At the r2SCAN shifted to the HSE06 gap + spin-orbit coupling level, RbTlIBr (space group P4/mmm) shows an onset of direct absorption at 1 per μm of 2.83 eV, a calculated onset above band gap of 0.05 eV, an onset of direct absorption at 10 per μm of 3.49 eV, a direct absorption at 589 nm of 0.00 per μm and an efficiency of an ideal solar cell 0.5 μm thick by direct absorption of 6.5 %.
According to r2SCAN, In$_{2}$Li$_{2}$SiS$_{6}$ (space group Cc, #9) has a mean Bader basin volume (Li) of 4.0 Å³, a mean Bader basin volume (In) of 17.9 Å³, a mean Bader basin volume (Si) of 5.3 Å³ and a mean Bader basin volume (S) of 32.8 Å³.
At the r2SCAN level, Ag$_{2}$Ca (space group Cmcm, #63) shows a resistivity times mean free path along worst axis of 17.9 ×10⁻¹⁶ Ω m².
At the r2SCAN+rVV10 level, Sc$_{3}$TeCl$_{7}$ (space group P3m1, #156) shows a calculated least direct gap of 2.46 eV and a calculated band gap with spin-orbit coupling of 2.28 eV.